Simulation summary

HF + SiCl(SiH3)3 → HCl + SiF(SiH3)3 (in water), purely implicit solvation in pure water, undissociated molecules at 1 M; PBE0-D3(BJ)/SMD//B3LYP-D4 (remark: checked against only a few measurements; the continuum hydrates HF too weakly); Gibbs energy of reaction at 25 °C -1.6 kJ/mol
α-quartz silica, complex formed by interstitial O and interstitial O, charge +1, C1 but nearly C2 symmetry, atom: one of the defect's two O, with 1 O as neighbours; r²SCAN; on-site force constant (stiffest axis, with all other atoms held) 86.6 eV/Å²; on-site force constant (middle axis, with all other atoms held) 9.77 eV/Å²; on-site force constant (softest axis, with all other atoms held) 2.78 eV/Å²